Calculated properties

At the r2SCAN+rVV10 level, a loss peak (mostly the antisymmetric C-H stretch of CH3 bonded to Si) in the infrared difference spectrum (after less before, reacting groups only, field normal to the surface, 20 cm-1 line width) of the step O-SiMe3* + SiH2Cl2 → O-SiH2Cl* + SiMe3Cl (earlier: SiMe3(NMe2) binds at O-H and loses NMe2 as HNMe2) on α-cristobalite SiO2(101) slab bearing 4.9 single silanols (≡Si-OH) per square nanometer of surface (in-plane cell area of 1.6 nm²) (remark: such values missed their lab check in r2SCAN+rVV10; the product may have lower forms) shows a harmonic wavenumber of 3097 cm-1.